First-principles data

According to r2SCAN+rVV10, the band of the Hf-S stretch of SH bonded to Hf (mixed with the torsion of SH bonded to Hf; one mode per cell) at the reacting site after the step O-HfI3* + H2S → O-HfI2(SH)* + HI (earlier: HfI4 binds at O-H and loses I as HI) on α-cristobalite SiO2(101) with 4.9 single silanols per nm² (1.6 nm² cell) (remark: the product may have lower forms; less sure, as it couples to atoms that were held) has a share of the named motion in the band of 65 %.
At the r2SCAN+rVV10 level, the band of the bend of CH bonded to two C and Co (mixed with the skeletal bend at CH bonded to two C and Co; the 6th highest in wavenumber of 6 such; 5 modes per cell) at the reacting site after the step CoCp(CO)2 → Co(C5H5)(CO)* + CO* on Ru(0001) (clean) (in-plane cell area of 1.0 nm²) (remark: the product may have lower forms) shows a share of the named motion in the band of 79 %.
At the r2SCAN+rVV10 level, the band of the umbrella of CH3 bonded to C (one mode per cell) at the reacting site after the step Si-H* + Ru(EtCp)(dmpd) → Si-Ru(EtCp)* + Hdmpd (dmpd = 2,4-dimethylpentadienyl) on Si(100)-(2×1), with one H on each dimer atom (1.2 nm² cell) (remark: the product may have lower forms) shows a share of the named motion in the band of 78 %.
According to r2SCAN+rVV10, the band of the Hf-Si stretch of Si bonded to three Ge and Hf (mixed with the motion of the slab's own bonds; one mode per cell) at the reacting site after the step Si-H* + HfCl4 → Si-HfCl3* + HCl on Si₀.₅Ge₀.₅(100)-(2×1) with the single dangling bond of every dimer atom passivated by H (in-plane cell area of 1.2 nm²) (remark: one random arrangement of the alloy; the product may have lower forms; less sure, as it couples to atoms that were held) has a share of the named motion in the band of 46 %.
At the r2SCAN+rVV10 level, the band of the skeletal bend at W bonded to five F and two O (mixed with the skeletal bend at Hf bonded to F and six O; one mode per cell) at the reacting site after the step O-H* + WF6 → O-WF5* + HF on hydroxylated monoclinic HfO2(-111), with 2.3 terminal OH and 2.3 bridging OH per nm² (1.3 nm² cell) (remark: other bonds also changed, which the equation doesn't show; the product may have lower forms; less sure, as it couples to atoms that were held) shows a share of the named motion in the band of 66 %.
According to r2SCAN+rVV10, the band of the skeletal bend at N bonded to two C and two Cu (mixed with the rock of CH3 bonded to N; symmetric Cu-N stretch of N bonded to two C and two Cu; one mode per cell) at the reacting site after the step SiMe3(NMe2) → SiMe3* + NMe2* on Cu(100) (clean) (in-plane cell area of 1.0 nm²) (remark: the product may have lower forms) has a share of the named motion in the band of 45 %.
At the r2SCAN+rVV10 level, the band of the rock of CH3 bonded to Si (the higher in wavenumber of 2 such; 3 modes per cell) at the reacting site after the step O-H* + SiMe3(NMe2) → O-SiMe3* + HNMe2 on hydroxylated (0001) face of La₂O₃ in the hexagonal phase with an areal density of 10.0 OH per nm² (in-plane cell area of 1.2 nm²) (remark: one of several forms of this termination; the product may have lower forms) shows a share of the named motion in the band of 69 %.
At the r2SCAN+rVV10 level, the band of the Mo-O stretch of O bonded to Mo and two Ti (mixed with the symmetric Mo-O stretch of O bonded to Mo and Ti; one mode per cell) at the reacting site after the step MoO2Cl* → MoO2* + Cl* (earlier: MoO2Cl2 dissociates at its bond to Cl) on bare anatase TiO₂(101) (in-plane cell area of 1.2 nm²) (remark: the product may have lower forms; less sure, as it couples to atoms that were held) shows a share of the named motion in the band of 62 %.